With BLYP, we obtain for hambergite (Be₂(BO₃)(OH)) a calculated bandgap energy of 5.78 eV.